compound; symmetry; functional; remark; magnetic moment [μB per atom]; experimental value
NOClF4; I4cm; r2SCAN+rVV10; -; 0.0; -
GdBiO3; R-3, no. 148; HSE06 hybrid DFT; -; 0.0; -
Co2TaSe2; Pnma, no. 62; r2SCAN+rVV10; the magnetic order is undecided; 0.0; -
Gd2Mo4O15; P-1, no. 2; r2SCAN meta-GGA; the magnetic order is undecided; 0.0; -
Li2BaIn; Pmmn; r2SCAN meta-GGA; the magnetic order is undecided; 0.1; -
MnCo4Ge6; I-42m, no. 121; r2SCAN meta-GGA; the magnetic order is undecided; 0.5; -
IrSi7O16; C2, no. 5; r2SCAN0; the magnetic order is undecided; 0.1; -
ZrAl3-type MnPd3; -; r2SCAN meta-GGA; -; 0.0; -
AlB2-type tantalum diboride; P6/mmm, no. 191; r2SCAN meta-GGA; -; 0.0; -
Tb2Ni2Cd; Cmmm, no. 65; r2SCAN meta-GGA; 4f moments left out; 0.0; -
ThAu2; P6/mmm, no. 191; r2SCAN meta-GGA; -; 0.0; -
BaRu2O8; C2/m, no. 12; r2SCAN meta-GGA; the magnetic order is undecided; 0.2; -
Sr15Ge16RuO48; I4mm, no. 107; r2SCAN meta-GGA; the magnetic order is undecided; 0.1; -
LiBiF4; I41/a; r2SCAN+rVV10; -; 0.0; -
tin sesquioxide; P2_1/c, no. 14; HSE06 hybrid DFT; -; 0.0; -
Pt15CdSi8; I-4m2, no. 119; r2SCAN meta-GGA; -; 0.0; -
Sc4Ga2O; I4/mmm, no. 139; r2SCAN+rVV10; -; 0.0; -
Pr17Dy6SbO36; P1, no. 1; r2SCAN meta-GGA; 4f moments left out; 0.0; -
L21 Ni2MnGa; -; r2SCAN+rVV10; -; 1.2; saturation moment per atom 1.05 μB
Li2Ti4O7(OH); Pc, no. 7; r2SCAN meta-GGA; the magnetic order is undecided; 0.0; -
LaHf27Zr26N54; P-1, no. 2; r2SCAN meta-GGA; -; 0.0; -
Sr3Lu4O9; R3, no. 146; r2SCAN+rVV10; -; 0.0; -
NaDyO2; C2/c, no. 15; r2SCAN meta-GGA; 4f moments left out; 0.0; -
NaSrHfSbO6; F-43m; r2SCAN meta-GGA; -; 0.0; -
CeMoN2; Pnma, no. 62; r2SCAN meta-GGA; -; 0.0; -
Tb4Ir7Ge6; Im-3m, no. 229; r2SCAN meta-GGA; 4f moments left out; 0.0; -
xenotime-type lutetium arsenate; -; HSE06 hybrid DFT; -; 0.0; -
Ta4Tc; I4/m, no. 87; r2SCAN meta-GGA; -; 0.0; -
Mg2Cd3Se5; Cmc2_1, no. 36; r2SCAN+rVV10; -; 0.0; -
BaPd2Sn; Pnma, no. 62; r2SCAN meta-GGA; -; 0.0; -
monoclinic chromium tribromide; -; r2SCAN+rVV10; the magnetic order is undecided; 0.8; CrBr3 (R-3): saturation moment per atom 0.75 μB (extrapolated to 0 K)
ZrTi2N3; Immm; r2SCAN meta-GGA; -; 0.0; -